Calculated properties

r2SCAN with semicore states run on a-InGaZnO4 model prepared by cooling at 270 K/ps, O atom (bonded to 1 In, 1 Ga and 1 Zn at 1.80 to 2.10 Å), non-defective cell, melt-quench realization 2 (remark: such values missed their lab check; a learned potential made the glass; the sign means little, as η is near 1) finished: C_Q(¹⁷O) = 4.47 MHz